DFT results

According to r²SCAN, Ti3Be5 (space group P4/mmm) has a largest local moment of 0.56 Bohr magnetons, a volume magnetization μ0M of 0.08 T, a spin polarization ratio at the Fermi energy (absolute value) of 5 % and an energetic preference for ferromagnetism over the lowest-lying alternative ordering of -6 meV per magnetic atom.

At the r²SCAN+U level, Li4FeO5 (space group I4/m) shows a net spin moment of 0.20 μB per atom.

At the HSE level, BaAuI3 (space group P4/nmm) shows a net spin moment of 0.00 μB per atom.

At the HSE level, NaSnP (space group P63mc) shows a ΔHf of -0.34 eV atom⁻¹.

At the r²SCAN level, cubic Laves phase ThOs2 shows a bulk modulus of 223 GPa.

According to rev-vdW-DF2, TlBiSeI2 (space group P21/m) has a ΔHf of -0.48 eV atom⁻¹.

According to GGA-PBE, YCo3Si2 (space group P6/mmm) has a ΔHf of -0.71 eV atom⁻¹.

At the r²SCAN level, OsIr4Cu3 (space group P-6m2) shows a shear modulus G of 140 GPa and an elastic modulus of 360 GPa.

According to r²SCAN, U2TaC3 (space group R-3m) has an energetic preference for ferromagnetism over the lowest-lying alternative ordering of -11 meV per magnetic atom.

According to r²SCAN+U, Ag2VO4 (space group P-1) has a computed smallest direct band-gap energy Eg,dir of 0.47 eV.

At the PBE+U level, Tl2MnF6 (space group F-43m) shows an atomic volume of 18.2 Å3/atom.

At the HSE level, quartz-type boron phosphate (space group P3121) shows a computed energy gap of 9.37 eV.